Computed values

Task: estimate the PBEsol+DMFT result for Ru substituting for Be in zinc-blende BeS in F-43m (1 in 27).
Answer: maximum PM-phase persistent d-shell moment 1.494 Bohr magnetons and maximum equal-time d-shell moment 1.888 Bohr magnetons